{"compound": "Ni1 Si2", "space_group": "Fm-3m, cubic", "system": "Al on Si's site near Si on Ni's site", "method": "DFT (PBEsol)", "remark": "not checked against measurements; the real crystal may never be dilute in its defects", "formation energy relative to that of Al on Ni's site [eV]": -0.63}
{"compound": "Hf1 O4 Zr1", "space_group": "Pc, monoclinic", "system": "Si–W defect pair (Si_Hf–W_Hf), an ordered alloy, in its lowest form at each charge", "method": "hybrid DFT (HSE06)", "remark": "the supercell may bias an open shell's anisotropy; it may have changed its form; not checked against measurements", "transition level above the valence band top at a hydrostatic volume change of +1.5% (+1/0) [eV]": 3.868, "transition level above the valence band top at -2% biaxial strain in the (001) plane (+1/0) [eV]": 3.871, "transition level above the valence band top at +2% biaxial strain in the (001) plane (+1/0) [eV]": 3.955}
{"compound": "amorphous indium gallium zinc oxide with an atomic ratio of In:Ga:Zn = 1:4:1", "system": "O atom (bonded to 1 In and 2 Ga; 3.82 Å from the defect) at an O vacancy holding one H (charge +1; as H on metal; the missing O was bonded to 1 In and 2 Ga; nearest metals Ga at 1.8 Å, Ga at 1.9 Å, In at 2.4 Å, Ga at 3.2 Å and Ga at 3.5 Å)", "method": "LAK on r²SCAN geometries", "remark": "such values missed their lab check; a learned potential made the glass", "quadrupole coupling C_Q of ¹⁷O [MHz]": 5.15}
{"compound": "cubic ZnS (F-43m) with Br at 1.56% of the S positions and a dopant density of 4.0 × 10²⁰ /cm³", "system": "periodic array of neutral dopants, at the undoped r2SCAN lattice, no spin-orbit coupling", "method": "TASK on r²SCAN geometries", "remark": "not checked against measurements", "shift of the valence band edge on doping (aligned at the host's cores) [eV]": -0.021, "spectral weight kept by the valence band edge [%]": 97, "share of the valence band edge on Br [%]": 0.3, "shift of the conduction band edge on doping (aligned at the host's cores) [eV]": -0.063, "spectral weight kept by the conduction band edge [%]": 99, "share of the conduction band edge on Br [%]": 0.7}
{"compound": "gaseous CoOBr", "system": "name: bromooxocobalt", "method": "binary-encounter-Bethe (BEB) theory on Hartree-Fock orbitals with an ωB97M-V threshold", "remark": "not checked against measurements; its ionization threshold is unsure", "total electron-impact ionization cross section at 12 eV [Å²]": 0.367}
{"compound": "hydroxylated w-ZnO(0001) with a bridging OH coverage of 5.6 nm⁻²", "system": "surface Zn atom (bonded to 3 O, and to P of the adsorbate; 1.4 Å below the adsorbate-free surface's top heavy atom) beside intact adsorbed PH3, coverage 0.92 per nm²", "method": "r²SCAN ΔSCF on r²SCAN+rVV10 geometries", "remark": "its lab check passed, but had no case like this; the slab has an unscreened polarization field; a bond of the surface opens", "final-state (screening) part of the Zn 2p3/2 shift (relative to the substrate's own line) [eV]": -0.24}
{"compound": "anatase TiO2 co-doped with 1 La and 1 Sb on Ti sites per 16 formula units", "system": "lowest arrangement found, stress-free, space group P1", "method": "HSE06 on r²SCAN+rVV10 geometries", "remark": "not checked against measurements; functionals give different space groups", "calculated band gap [eV]": 3.64}
{"compound": "bare monoclinic HfO2(001)", "system": "surface Hf atom (bonded to 5 O, and to O of the adsorbate; 0.8 Å below the adsorbate-free surface's top heavy atom) beside intact adsorbed N2O, coverage 0.95 per nm²", "method": "r²SCAN ΔSCF on r²SCAN+rVV10 geometries", "remark": "its lab check passed, but had no case like this; the surface is metastable, as it has a lower form; less sure for a transition metal in a compound", "core-level Hf 4f7/2 binding-energy shift (relative to the substrate's own line) [eV]": 0.07, "initial-state part of the Hf 4f7/2 shift (relative to the substrate's own line) [eV]": -0.09, "final-state (screening) part of the Hf 4f7/2 shift (relative to the substrate's own line) [eV]": 0.16}
{"compound": "amorphous InGaO_x (In/Ga = 2/1)", "system": "Ga atom (bonded to 5 O; 2.37 Å from the defect) at interstitial H (charge +1; as a hydroxyl; nearest metals Ga at 2.4 Å, In at 2.6 Å, Ga at 2.7 Å, In at 2.7 Å and Ga at 2.8 Å)", "method": "HSE06 on r²SCAN geometries", "remark": "such values missed their lab check; a learned potential made the glass", "quadrupole coupling C_Q of ⁷¹Ga [MHz]": -30.0}
{"compound": "Pb adatom on a free-standing 1H-MoSe2 monolayer with two neighbouring V_Se2 column vacancies, top and bottom Se missing in each", "method": "r²SCAN+rVV10", "remark": "this method missed its lab check", "binding energy (at its deepest site, against the free atom, positive if bound) [eV]": 3.62, "energy relative to the free atom (at the transition state for passing through) [eV]": -1.68, "energy relative to bulk Pb (at its deepest site) [eV]": -0.52, "energy relative to bulk Pb (at the transition state for passing through) [eV]": 1.42, "energy relative to an adatom on the pristine sheet (at its deepest site) [eV]": -2.57, "energy relative to an adatom on the pristine sheet (at the transition state for passing through) [eV]": -0.63}
{"compound": "Si-doped Σ13 (510)[001] symmetric tilt GB in fcc Cu", "system": "substituting for Cu, 3.07 solute atoms per nm²", "method": "PBEsol + Landauer transport", "remark": "the same calculation in r2SCAN missed its lab check on pure metals' clean boundaries; may not be converged", "specific resistance added to the clean boundary's [fΩ m²]": 0.143, "specific resistance [fΩ m²]": 0.254, "mean electron reflection probability [%]": 22.4, "Landauer conductance per area [×10¹⁵ S/m²]": 0.8797}
{"compound": "zircon-type ZrSiO4", "system": "substitutional P impurity at the O site", "method": "DFT (r2SCAN)", "unpaired electrons (charge +7)": 0.0, "unpaired electrons (charge +5)": 0.0, "unpaired electrons (charge +3)": 0.0, "unpaired electrons (charge +1)": 0.0, "unpaired electrons (charge 0)": 1, "unpaired electrons (charge -1)": 0.0}
{"compound": "rutile (TiO2)", "system": "Al–F defect pair (Al_Ti–F_O), charge -1, spin 1/2, about C1 symmetry, nucleus: Ti with 6 O at 1.98 to 2.04 Å, with the most spin", "method": "PBEsol on HSE06 geometries", "remark": "hardly checked against measurements for such a metal; much of the isotropic part may be the PAW potential's error; the orbital term is left out, and may be large", "isotropic ⁴⁷Ti hyperfine coupling a [MHz]": 11.0}
{"compound": "Ni-terminated δ-Ni2Si(100) slab with Cl in a subsurface interstitial position", "system": "axes b < a < c, 1.9 Cl atoms/nm², most stable site 2.15 to 4.3 Å deep", "method": "rev-vdW-DF2", "remark": "this method missed its lab check on pure metals; a whole plane shifted sideways, so it may depend on the slab's size; metastable, as a structure with a displaced host atom lies over 1 eV lower", "energy relative to Cl on the surface [eV]": 7.38}
{"compound": "4H-SiC(000-1)–H (one H per topmost C) after F substitution at 9.2 sites per nm²", "system": "0.98 nm² cell", "method": "r²SCAN+rVV10", "remark": "a rebuilt layer, which a real surface needn't reach; on the hexagonally stacked one of this polytype's two terraces; this coverage is unstable against its neighbours, or a lower structure was missed", "mean Bader charge (added F bonded to 1 Si) [e]": -0.86, "mean F-Si bond length (added F bonded to 1 Si) [Å]": 1.588}
{"compound": "diamond cubic Si", "space_group": "Fd-3m", "system": "Ge on Si's site next to In on Si's site, net spin 1 μB at charge 0 and 0 μB at charge -1", "method": "HISS", "remark": "such values missed their lab check", "vertical emission energy if radiative (electron capture at charge 0) [eV]": 0.96, "vertical photoionization energy (hole release from charge 0) [eV]": 0.46}
{"compound": "clean Rh(111) single-crystal surface", "system": "ordered monolayer of the alcohol C18H38O (R-OH → RO* + ½ H2, R = octadecyl), 5.36 molecules per nm², 1 per cell", "method": "r²SCAN+rVV10 on rev-vdW-DF2 geometries", "remark": "not checked against measurements", "reaction energy per molecule (from the uncoated surface and the gas, negative if favourable) [eV]": -1.71, "work function of the uncoated surface [eV]": 5.25}
{"compound": "otherwise H-saturated Si(110)", "system": "reaction C2H2(g) → C2H2* (addition to dangling bonds; one C atom bonds to each site) at two top atoms that face each other across a trough (bare Ge and bare Ge), 1.25 nm² cell", "method": "HSE06-D3(BJ)//r²SCAN+rVV10", "remark": "not checked against measurements", "adsorption energy before reaction (negative if bound) [eV]": -0.21, "reaction energy (from the separated reactants to the product) [eV]": -2.36}
{"compound": "clean Ru(0001) single-crystal surface", "system": "ordered monolayer of C6H6O (R-OH → RO* + ½ H2, R = phenyl)", "method": "optB88-vdW on rev-vdW-DF2 geometries", "remark": "this kind of calculation missed its lab check; at one density or more, a ring has leant over, and binds through its carbons", "packing density with the lowest energy per molecule (out of 3.17, 3.97 and 4.54) [molecules/nm²]": 3.97}
{"compound": "elementary step *Al(N(CH3)2)2 → *Al(N(CH3)2) + *N(CH3)2 over the Al–Ru-terminated RuAl (110) facet", "method": "r²SCAN+rVV10//rev-vdW-DF2", "remark": "the same calculation in rev-vdW-DF2 missed its lab check; the slab's lower magnetic state isn't used", "activation barrier from the adsorbed reactant [eV]": 0.56}
{"compound": "As2Se3 glass", "system": "one HF molecule, at one cell's bottleneck, centred 2.24 Å from the nearest atom of the undisturbed glass, closest contact H to Se 2.04 Å", "method": "transition-state theory on r²SCAN+rVV10", "remark": "not checked against measurements; a learned potential made the glass; may hold only below about 10^3 Pa; a lower path may be missing; uncertain by an order of magnitude or more; a real film may be far more permeable", "log10 of the permeability in mol/(m s Pa) (that cell's, dilute gas, 25 °C)": -20.2}
{"compound": "reaction Cu(iPr-amd)* → Cu(CH3CH(CH2)NC(CH3)NCH(CH3)CH3)* + H* on Al-terminated θ-CuAl2(001) precovered with 5.5 C2H5 per nm²", "system": "1.83 nm² cell, iPr-amd: N,N'-diisopropylacetamidinate", "method": "RPBE//rev-vdW-DF2", "remark": "the surface itself rearranges; the layer rearranges into a higher form than its reference, and a lower one may exist; an adsorbed state may be short-lived; the reactant is unbound in this method, so this means little", "activation barrier from the adsorbed reactant [eV]": 2.11}
{"compound": "Te1 Zn1", "space_group": "F-43m, cubic", "system": "in shear on (111) along [1-10], other stresses relaxed", "method": "DFT (r2SCAN)", "shortest Zn-Te distance (among the unstrained crystal's neighbours, at the highest stress) [Å]": 2.62, "longest Zn-Te distance (among the unstrained crystal's neighbours, at the highest stress) [Å]": 2.81}
{"compound": "Si vacancy with added 2 H near the interface of Si4O5N2 on Si(001)", "system": "1.0 Å into the Si from interface 1", "method": "hybrid DFT (HSE06)", "remark": "one site in one model; this method missed its lab check", "isotropic Si-29 hyperfine coupling of the atom with the most spin (charge state +1) [MHz]": -288.9}